Calculated properties

SnCu$_{2}$Te$_{3}$ (Cm), Ru$_\text{Sn}$ defect, 1 in every 5 substituted / r2SCAN / DOS within ~0.4 eV of E$_{F}$: 0.238 states/eV per atom
(100) Pt$_{2}$Ti$_{2}$Mg surface (P4/mbm), d$_{slab}$ = 7.5 Å / optB88-vdW / DOS within ~0.2 eV of E$_{F}$: 1.180 states/eV per atom
Rh$_{4}$Cr$_{3}$ (C2/m) / WC / DOS within ~0.2 eV of E$_{F}$: 1.161 states/eV per atom
arsenopyrite-type RhP$_{2}$, Fe$_\text{Rh}$ defect, 1 in every 12 substituted / LDA / calculated largest gap near E$_{F}$: 0.366 eV / calculated HOMO-LUMO gap: 0.000 eV [observed: undoped RhP2 (P21/c): optical gap 1.0 eV (300 K, direct, approximate)]